First-principles data

ordered CuIn<sub>0.5</sub>Ga<sub>0.5</sub>S<sub>2</sub> in I-42m, No. 121 by DFT (PBEsol) → frequency of the lowest Γ-point optical mode (negative values denote imaginary frequencies) 70.25 1/cm, κ<sub>l</sub>,avg (300 K) 10.69 W m-1 K-1, 300 K lattice thermal conductivity (LTC) transverse to the c axis 11.28 W m-1 K-1, κ<sub>ph</sub> ∥ c at 300 K 9.521 W m-1 K-1, Tr(κ<sub>L</sub>)/3 at 300 K with zero isotopic mass variance 10.78 W m-1 K-1
lutetium rhodium hydride (LuRhH<sub>6</sub>) in R-3m, No. 166 by SG4 → frequency of the lowest Γ-point optical mode (negative values denote imaginary frequencies) 67.18 1/cm, orientationally averaged electronic relative permittivity ε<sub>r</sub>,∞ 9.578, directionally averaged long-wavelength refractive index 3.095
GeAsSe in Pnna, No. 52, biaxially strained by +3% in the (001) plane, cell otherwise fixed by rVV10 → frequency of the lowest Γ-point optical mode (negative values denote imaginary frequencies) 21.74 1/cm
HfZrNiS4 in Cm, -1% biaxial strain in the (001) plane by DFT (PBEsol) → frequency of the lowest Γ-point optical mode (negative values denote imaginary frequencies) 99.73 1/cm
ScZr2Si in I-4m2, on the lattice of ScZr2Al by r2SCAN meta-GGA → frequency of the lowest Γ-point optical mode (negative values denote imaginary frequencies) 115.5 1/cm
intermetallic Ti<sub>2</sub>RuAl in Immm, No. 71 by HSE06 hybrid DFT → frequency of the lowest Γ-point optical mode (negative values denote imaginary frequencies) 191.1 1/cm
Mg2GeSe4 in I-42m by PET-OMat-S (machine-learned potential) → frequency of the lowest Γ-point optical mode (negative values denote imaginary frequencies) 59.72 1/cm
intermetallic ScCu<sub>4</sub>In in F-43m, No. 216, +2.4% axial strain in the [001] direction by HSE03 → frequency of the lowest Γ-point optical mode (negative values denote imaginary frequencies) 97.14 1/cm
ordered Cs<sub>0.5</sub>Rb<sub>0.5</sub>LiZnO<sub>2</sub> in C222, No. 21, -2% axial strain in the [001] direction by DFT (PBEsol) → frequency of the lowest Γ-point optical mode (negative values denote imaginary frequencies) 45.45 1/cm, orientationally averaged electronic relative permittivity ε<sub>r</sub>,∞ 3.767, directionally averaged long-wavelength refractive index 1.941
sodium bisulfide (NaHS) in P2<sub>1</sub>/m, No. 11, lattice parameters set to NaHSe values by CAM-B3LYP → frequency of the lowest Γ-point optical mode (negative values denote imaginary frequencies) 74.58 1/cm
ordered NaCd<sub>0.5</sub>Zn<sub>0.5</sub>F<sub>3</sub> in Fm-3m, No. 225 by PET-MAD-S 1.6 (machine-learned potential) → frequency of the lowest Γ-point optical mode (negative values denote imaginary frequencies) -141.2 1/cm
CaHN in Pnma, No. 62 by r2SCAN meta-GGA → frequency of the lowest Γ-point optical mode (negative values denote imaginary frequencies) 138.0 1/cm, orientationally averaged electronic relative permittivity ε<sub>r</sub>,∞ 4.345, directionally averaged long-wavelength refractive index 2.085
Al<sub>2</sub>TeSe<sub>4</sub> in I4/m, No. 87 by DFT-LDA → frequency of the lowest Γ-point optical mode (negative values denote imaginary frequencies) 95.11 1/cm
intermetallic ScZrRuPt in F-43m, No. 216, +2% (001) biaxial strain by SOGGA → frequency of the lowest Γ-point optical mode (negative values denote imaginary frequencies) 114.9 1/cm
IrLaSiP in P4/nmm, No. 129 by HSE06 hybrid DFT → frequency of the lowest Γ-point optical mode (negative values denote imaginary frequencies) 72.23 1/cm
KN3 in R-3m by WC → frequency of the lowest Γ-point optical mode (negative values denote imaginary frequencies) 126.3 1/cm
intermetallic TaMoGa in I4mm, No. 107 by DFT (PBEsol) → frequency of the lowest Γ-point optical mode (negative values denote imaginary frequencies) 182.5 1/cm, phonon-limited in-plane resistivity ρ<sub>ab</sub> at 300 K 45.61 μΩ·cm, phonon contribution to the c-axis resistivity at 300 K 30.08 μΩ·cm, dimensionless electron–phonon coupling λ<sub>el</sub>-ph 0.304, average distance an electron travels between collisions at 300 K 5.864 nm
intermetallic TiMo<sub>5</sub> in Cmmm, No. 65, lattice parameters set to VMo<sub>5</sub> values by DFT (PBEsol) → frequency of the lowest Γ-point optical mode (negative values denote imaginary frequencies) 198.4 1/cm
potassium magnesium tin selenide (K<sub>2</sub>MgSnSe<sub>4</sub>) in I-4, No. 82 by PET-OMAD-S (machine-learned potential) → frequency of the lowest Γ-point optical mode (negative values denote imaginary frequencies) 42.54 1/cm
intermetallic SrLi<sub>2</sub>Al<sub>3</sub> in P6/mmm, No. 191 by HSE06 hybrid DFT → frequency of the lowest Γ-point optical mode (negative values denote imaginary frequencies) 112.0 1/cm
intermetallic Zn<sub>2</sub>PtAg in P4/mmm, No. 123 by DFT (PBEsol) → frequency of the lowest Γ-point optical mode (negative values denote imaginary frequencies) 71.23 1/cm, phonon-limited in-plane resistivity ρ<sub>ab</sub> at 300 K 5.671 μΩ·cm, phonon contribution to the c-axis resistivity at 300 K 3.779 μΩ·cm, dimensionless electron–phonon coupling λ<sub>el</sub>-ph 0.205, average distance an electron travels between collisions at 300 K 26.03 nm
SBr in Aea2, No. 41, under 2 GPa pressure by HSE06+D3 → frequency of the lowest Γ-point optical mode (negative values denote imaginary frequencies) 31.13 1/cm
Al<sub>5</sub>Ga<sub>2</sub>As<sub>2</sub>Sb<sub>5</sub> in R3m, No. 160, +2.4% axial strain in the [0001] direction by r2SCAN meta-GGA → frequency of the lowest Γ-point optical mode (negative values denote imaginary frequencies) 30.96 1/cm
Ba₂LaRuO₆ in R3̄, rhombohedral, uniaxially strained by -1% along [0001] by HSE06 hybrid DFT (remark: not the ground state) → frequency of the lowest Γ-point optical mode (negative values denote imaginary frequencies) 53.67 1/cm